DFT results

diffusion of the pair of substitutional Sn and a vacancy on Al sites along the (112)[1-10] symmetric tilt grain boundary in θ-CuAl2
functional: r2SCAN
remark: not checked against measurements
defect formation energy at the boundary minus that of the same defect in bulk CuAl₂: -1.16 eV

reaction Ni(iPr-dad)2* → Ni(CH3CH(CH2)NCHCHNCH(CH3)CH3)(iPr-dad)* + H* on Al-terminated NiAl(100), iPr-dad: 1,4-diisopropyl-1,4-diazabutadiene
functional: RPBE//rev-vdW-DF2
remark: this method puts whole depositions too far uphill
reaction energy E_rxn, non-interacting separate adsorbates: -3.34 eV